{"formula": "In2Se3TeZn", "sg": "Cm, monoclinic", "xc": "PBE+D3(BJ)", "energy of formation [eV per atom]": -0.49}
{"formula": "GeSi4Sn(010) surface", "sg": "Imm2, orthorhombic", "case": "4.0 Å film, hydrogen-capped", "xc": "PBE", "theoretical band gap [eV]": 1.53}
{"formula": "3R-MoS2", "sg": "R3m", "case": "sheet, 2 layers", "xc": "GLLB-SC", "theoretical band gap [eV]": 1.71}
{"formula": "KCo2In9", "sg": "P6/mmm", "case": "neutral Co vacancy, 24-atom cell, from the pure elements", "xc": "r2SCAN", "remark": "doubtful", "defect formation energy [eV]": 0.43}